Simulation summary

compound  symmetry  case  method  remark  result  measured
CdCl2-type NiCl2  -  nanosheet, 3L  PBE+D3(BJ)  -  calculated bandgap energy 1.08 eV  bulk NiCl2 (R-3m): band gap 4.7 eV
ordered Ta0.75Nb0.25AsO5  Pm  -  PBE  -  mean separation ⟨d⟩ between tantalum and its 6 closest neighbors 1.981 Å; mean separation ⟨d⟩ between niobium and its 6 closest neighbors 1.979 Å  -
hexagonal diamond (C)  -  -  GFN1-xTB (tight binding)  -  C44 444.9 GPa; Poisson's ratio (Voigt–Reuss–Hill average) 0.133; longitudinal wave velocity of the polycrystalline aggregate 18.43 km s⁻¹; polycrystalline shear wave velocity 11.98 km s⁻¹; elastic Debye temperature θ_D 2206 K  C (cubic, Fd-3m): longitudinal speed of sound 18.2 km/s, transverse speed of sound 12.31 km/s (298 K, quasi-isotropic); C (diamond, Fd-3m): Poisson's ratio 0.07 (298 K), Debye temperature 1860 K (approximate value)
NbTaO5  Pm  V_Nb[0] center, 28-site supercell, all Δμ = 0 relative to the elemental phases  SCAN  doubtful: it includes the strain energy of another functional's geometry  energy of formation 16.42 eV  -
ZrMg  R-3m  -  EAM (force field)  -  volume per atom 21.8 Å^3/atom  -
GaAs  -  V_Ga[0] center, 54 atoms per supercell  HSE06  doubtful  net magnetic moment of the simulation cell (spin only) 3 μB  -
rutile-type RuO2  -  C_i[0] center, 24-atom supercell, Ru-rich conditions  PBE  -  energy of formation 3.25 eV  -
V3Hf(010) surface  Cmmm  9.2-Å-thick slab  PBEsol  -  density of states within about 0.2 eV of the Fermi energy 1.505 states/eV per atom  -
MoSeTe  P-3m1  Mo_Se[0] center, +1.2% biaxial strain in the (0001) plane of the ordered structure, 24-atom supercell  r²SCAN  -  calculated widest band gap in the vicinity of the Fermi level 0.274 eV; calculated energy separation between the highest filled and lowest empty states 0.000 eV  -
PdCo2  P-3m1  (10-10) surface, 4.6 Å film  PBE  -  net magnetic moment μ 1.34 μB per atom  -
AgMg14Sb  P-6m2  -  r²SCAN  -  a 6.271 Å; unit-cell parameter c 10.22 Å  -
Sn3Pb5Se8  P2/m  V_Se[0] center (site 3 of 5), 32-site supercell, all Δμ = 0 relative to the elemental phases  PBE  doubtful: it includes the strain energy of another functional's geometry  energy of formation 1.99 eV  -
PdPtSi(10-10) surface  P-62m  11.2-Å-thick slab  PBE  -  avg. NN distance r_NN 2.430 Å; height difference between the highest and lowest nuclei in the film 9.690 Å; shortest interatomic distance 2.351 Å  -
ordered Rb0.75Na0.25F  Pm-3m  -  AM05  -  volume per atom 20.7 Å^3/atom  -
ordered Si0.5Ge0.25Sn0.25  R3m  Bi_Sn center, site fraction 1/7  PET-OMAD-S (machine-learned potential)  -  substitution energy E_sub 0.80 eV  -
SnCs4Te3S  R3m  -  PBEsol  -  density 4.313 g/cc; avg. NN distance r_NN 3.077 Å; a 10.79 Å; unit-cell parameter c 12.20 Å; average S nearest-neighbor distance 2.388 Å; average Te nearest-neighbor distance 2.781 Å  -
ordered ScTa0.5Nb0.5O4  P2  -  PBE0  -  calculated bandgap energy 5.98 eV  -
TiSiO4(010) surface  Cmmm  15.9-Å-thick slab  SevenNet-0 (machine-learned potential)  -  specific surface energy 0.87 J m-2  -
tetragonal spinel TiZn2O4  -  -  PBE  -  ΔE_f -2.11 eV per atom  formation enthalpy -1649.8 kJ/mol (tetragonal, 298 K)
ZnLi3  Fm-3m  Sn_Zn center, site fraction 1/8  PBEsol  -  substitution energy E_sub -1.45 eV  -
SnSb2Te4  R-3m  nanosheet, 1 monolayer  LDA  -  cleaving energy 0.33 J m-2  -
ordered In0.8Al0.2P0.2As0.8  Cm  V_In[0] center (site 3 of 4), 30-site supercell, all Δμ = 0 relative to the elemental phases  PBE  doubtful  energy of formation 3.76 eV  -
ordered ZnS0.75Se0.25(11-20) surface  P3m1  7.7-Å-thick slab  PBEsol  -  electron affinity χ 3.57 eV  -
PdNiGeSi  -  (010) film, about 12 Å thick (on the ordered crystal's own axes), with Pt for the outermost Ge  r²SCAN  -  E_vac − E_F 4.93 eV  -